First-principles data

- LaCo2Ge2 (1 0 0) (I4/mmm, tetragonal), 4.0 Å film: LDA (remark: doubtful) density of states within about 0.2 eV of the Fermi level 1.119 states/eV per atom
- FeNiB2 (P21/m), (010) surface, 6.0 Å film: PBE (remark: doubtful) density of states within about 0.2 eV of the Fermi level 0.473 states/eV per atom
- TiMo (1 0 0) (Cmmm, orthorhombic), 11.1 Å film: PBE density of states within about 0.2 eV of the Fermi level 1.362 states/eV per atom
- C54 TiSi2 (0 1 0) (Fddd, orthorhombic), 8.3 Å film: LDA density of states within about 0.2 eV of the Fermi level 0.517 states/eV per atom